CaCu₄Au [Cmmm] by r²SCAN => magnetic moment per atom 0.00 Bohr magnetons per atom
CaGe₃Se₄ [R3m] by B3LYP => static dielectric constant ε0 29.0